{"formula": "thermal ALD of nickel on Ni(111) with Ni(CH2CHCH2)2 as the precursor, followed by O2 and then CH3OH", "case": "doses: 10 Pa for 2 s then 100 Pa for 10 s then 100 Pa for 10 s, with 5 s purges", "xc": "a mean-field microkinetic model on RPBE//rev-vdW-DF2 (worse than guessing on published processes)", "remark": "this model missed its lab check; the model has no sink for the precursor's carbon, so any that stays limits growth; saturation is unsure, as dense layers rebuild the surface; no growth of Ni, with solid NiO favoured; that may be false, as this functional puts deposition too far uphill", "net Ni atom uptake per ALD cycle at 100 °C [atoms/nm²]": 0.00}